Calculated properties

amorphous InGaZnO4 (cooled at 3 K/ps), O atom (bonded to 1 In and 2 Ga; 2.99 Å from the defect) at an O vacancy (charge 0; the missing O was bonded to 1 In and 2 Ga; nearest metals Ga at 1.7 Å, In at 1.9 Å, Ga at 2.4 Å, In at 3.3 Å and Ga at 3.4 Å); LAK on r2SCAN geometries (remark: such values missed their lab check; a learned potential made the glass); C_Q(¹⁷O) 4.41 MHz